DFT results

Q: What does r2SCAN give for IrSi2 (Fm-3m, cubic)?
A: The real part of the dielectric function at 633 nm is -9.1 and the imaginary relative permittivity (2nk) at 633 nm is 6.2.

Task: estimate the r2SCAN result for BaPd2AuP (P4/nmm).
Answer: real part of the dielectric function at 633 nm 3.0 and imaginary relative permittivity (2nk) at 633 nm 16

Q: What does r2SCAN give for IrRhSc2 (P4/mmm, tetragonal)?
A: The real part of the dielectric function at 633 nm is -8.0 and the imaginary relative permittivity (2nk) at 633 nm is 11.

Task: estimate the r2SCAN result for Ca2LaSnO (P4/mmm).
Answer: real part of the dielectric function at 633 nm 10 and imaginary relative permittivity (2nk) at 633 nm 7.5